Simulation summary

| Crystal | Case | Theory | Remark | Intrinsic activation energy of the surface step, from the adsorbed reactant [eV] |
|---|---|---|---|---|
| the reaction CH3C(CH2)C(CH3)CH3* → dmbd* + H* on Ru(0001) | dmbd: 2,3-dimethylbutadiene | r2SCAN+rVV10//rev-vdW-DF2 | the same calculation in rev-vdW-DF2 missed its lab check | 0.22 |